Computed values

Y5HfAs6 [C2/m] by r2SCAN meta-GGA -> CIELAB lightness L* 68, a* value -1, b* value 0.00, colour coordinate C* (CIELAB) 1
NdBiO4 [P2/c] by r2SCAN meta-GGA -> energy separation ΔE to the next valence band 0.18 eV
Ca2YHfAs4 [P2/m] by r2SCAN meta-GGA -> DOS at E_F with SOC 0.32 per eV per atom
Sc3MgN [Pm] by r2SCAN meta-GGA -> E_f -0.8 eV per atom
Nb4Pt5Sn5 [I-4] by r2SCAN meta-GGA -> elastic tensor component C11 214 GPa, elastic tensor component C12 110 GPa, elastic tensor component C13 121 GPa, elastic tensor component C33 215 GPa, elastic tensor component C44 70.7 GPa, elastic tensor component C66 58.7 GPa
Hg2Zn2O2(SeO4)2·H2O [Pbcm] by r2SCAN meta-GGA -> electron mass parallel to the b-axis 0.33 m₀, electron effective mass m_e* along the a direction 0.35 m₀, m_e*[001] 0.49 m₀
C11H18O4 [P21] by r²SCAN+rVV10 -> number of electrons in occupied 2p states per C atom 2.8, carbon 2p band centre (filled states only, valence band top at zero) -4.38 eV, number of electrons in occupied 1s states per H atom 0.7, hydrogen 1s band centre (filled states only, valence band top at zero) -4.79 eV, number of electrons in occupied 2p states per O atom 4.6, oxygen 2p band centre (filled states only, valence band top at zero) -3.57 eV
C20H16Cl2O4 [P-1] by HSE06 hybrid DFT -> computed smallest direct gap 3.13 eV, computed energy gap including spin-orbit interaction 3.13 eV